First-principles data

r²SCAN+rVV10 predicts that Sn4Pd2Pr (Cmcm) has a modulus of elasticity in shear of 44 GPa and an elastic modulus (E) of 114 GPa.
Measurements on SrP2O6 (amorphous) find an optical gap of 6.8 eV (metaphosphate glass, thin sample, edge at 180 nm, VUV transmission edge). r²SCAN0 predicts that SrP2O6 (P2_1/c) has a calculated E_gap of 8.72 eV.
at 0 K, r²SCAN predicts that Zn2CdMgS4 (Pc) has a maximum clamped Pockels coefficient r^S of 1.63 pm/V, a maximum clamped n³r/ε (ε along the applied field) of 2.15 pm/V and a constant-strain EO figure of merit n³r in the most favorable direction of 18.0 pm/V.
r²SCAN predicts that AlGa2Fe6 (P-3m1) has a heat of formation of -0.08 eV atom⁻¹.
r²SCAN+rVV10 predicts that the (0001) face of Sb2SeBr (R-3m) has an E_surf of 0.14 J/m^2.
r²SCAN+U predicts that V2O3F3 (P1) has a bulk modulus of 29 GPa.
r²SCAN gives NaCl-type YP an ω_max(Γ) without LO-TO splitting of 236 cm^-1, a lowest optical phonon frequency of 236 cm^-1 and a frequency ω for in-phase motion of yttrium and its periodic copies of 120.2 cm^-1.
HSE06 predicts that defect chalcopyrite Al2HgS4 has a calculated E_gap of 3.14 eV.
In experiments on PbSe (Fm-3m), the band gap is 0.27 eV (approximate). r²SCAN+rVV10 predicts that PbSe (Cmcm) has a calculated E_gap of 1.16 eV.
r²SCAN gives Al2IrO6 (P42/mnm) a modulus of elasticity in shear of 129 GPa and an elastic modulus (E) of 329 GPa.
r²SCAN+rVV10 predicts that La5Te5S2 (C2/m) has a modulus of elasticity in shear of 24 GPa and an elastic modulus (E) of 62 GPa.
rev-vdW-DF2 gives La4ON2 (R-3m) a magnetic moment of 0.00 μB per atom.